Calculated properties

MACE-MPA-0 (machine-learned potential) run on scandium indium sulfide (ScInS2) (space group P63/mmc) (remark: without LO-TO splitting) finished: top optical phonon = 352 cm⁻¹
DFT-r2SCAN run on ordered Sn0.5Si0.125Ge0.375 (space group Pmm2), +2.25% [001]/[100] shear strain (remark: without LO-TO splitting) finished: top optical phonon = 346 cm⁻¹
DFT-PBEsol run on barium gold oxide (BaAuO2) (space group P63/mmc), +3.38% [0001]/[11-20] shear strain (remark: without LO-TO splitting) finished: top optical phonon = 692 cm⁻¹
DFT-HSE06 run on Co-Ni-Al compound CoNiAl2 (space group P4/mmm) (remark: without LO-TO splitting) finished: top optical phonon = 398 cm⁻¹
DFT-PBEsol run on ScNi4Pb (space group Cmmm), on the lattice of ScNi4Ga (remark: without LO-TO splitting) finished: top optical phonon = 436 cm⁻¹
DFT-r2SCAN run on Ca2Au2PSb (space group P3m1), at 1 GPa (remark: without LO-TO splitting) finished: top optical phonon = 208 cm⁻¹
MACE-MPA-0 (machine-learned potential) run on MgHg3S2Te2 (space group R3m), -1% (0001) biaxial strain (remark: without LO-TO splitting) finished: top optical phonon = 258 cm⁻¹
PET-MAD-S 1.6 (machine-learned potential) run on La-Ir-Zn compound LaIrZn (space group P-6m2), +2.4% strain applied along the [1-100] axis (remark: without LO-TO splitting) finished: top optical phonon = 209 cm⁻¹